Q: What does rSCAN give for HfMn2As2 (space group I4/mmm) (on the lattice of HfMn2P2)?
A: The DOS within ~0.2 eV of E$_{F}$ is 0.638 states/eV per atom.

Q: What does DFT (PBEsol) give for nickel platinum silicide (NiPtSi$_{2}$) (space group Pmc2$_{1}$, orthorhombic)?
A: The DOS within ~0.2 eV of E$_{F}$ is 0.231 states/eV per atom, the polycrystalline shear modulus in the Voigt-Reuss-Hill approximation is 91.10 GPa, the isotropic Young's modulus in the Voigt–Reuss–Hill (VRH) scheme is 235.8 GPa, the polycrystalline Poisson's ratio ν (Hill average) is 0.294, the longitudinal sound speed in the polycrystalline material is 5.690 km s⁻¹ and the polycrystalline transverse sound velocity is 3.071 km s⁻¹.